DFT results

DFT-HSE06 predicts that NaLi$_{2}$Fe(CO$_{3}$)(PO$_{4}$) (space group P2$_{1}$) has a sizes of the largest moments within atomic spheres (Fe) of 3.47 μB.